Simulation summary

Task: estimate the revM11 result for PtS (P42/mmc).
Answer: calculated smallest direct gap 7.082 eV
Measurements on it find an optical gap of 0.8 eV (300 K, direct).